Simulation summary

[HSE] c-AsB, substitutional Ir impurity at the B site (IrB): nearest-neighbour Ir–As distance, charge state 0 = 2.25 Å, Ir dopant offset from the lattice site at q = 0 = 0.28 Å, nearest-neighbour Ir–As distance, charge state -1 = 2.26 Å, Ir dopant offset from the lattice site at q = -1 = 0.28 Å